Calculated properties

According to r2SCAN, TaW₂Ti₂ intermetallic (#139) has a bulk resistivity at room temperature of 52.7 μΩ·cm.

According to r2SCAN, CaYAuAg intermetallic (#216) has a bulk resistivity at room temperature of 15.7 μΩ·cm.

According to r2SCAN, Ti2ZnGa (P4/mmm) has a bulk resistivity at room temperature of 23.8 μΩ·cm.

At the PBEsol level, TiRhCuSi2 (I-4m2) shows a bulk resistivity at room temperature of 45.4 μΩ·cm.

According to r2SCAN, YAu₂Zn₃ intermetallic (#191) has a bulk resistivity at room temperature of 32.5 μΩ·cm.

According to r2SCAN, Ti₃InAl₂ intermetallic (#123) has a bulk resistivity at room temperature of 17.1 μΩ·cm.

At the PBEsol level, the nickel gold telluride NiAuTe (#216) shows a bulk resistivity at room temperature of 36.6 μΩ·cm.

At the PBEsol level, the yttrium zinc silicide YZn₂Si₂ (#12) shows a bulk resistivity at room temperature of 17.3 μΩ·cm.